DFT results

| Compound | Space group | Case | Method | Remark | Result |
|---|---|---|---|---|---|
| LiGa | Fd-3m | r2SCAN structure | r²SCAN | - | average Fermi velocity 6.87 ×10⁵ m/s |
| a-InGaZnO (In:Ga:Zn = 2:1:2) | - | Zn atom (bonded to 4 O; 2.68 Å from the defect) at interstitial H (charge -1; as a hydroxyl; nearest metals Ga at 2.5 Å, Ga at 2.6 Å, Zn at 2.7 Å, Zn at 2.7 Å and Zn at 3.0 Å) | HSE06 on r2SCAN geometries | such values missed their lab check; a learned potential made the glass; it may ionize in a larger cell; metals trap two of the electrons, and in HSE06 such forms are almost never as stable as charge +1; includes a lasting rearrangement of the glass | ⁶⁷Zn quadrupolar coupling constant C_Q 14.5 MHz |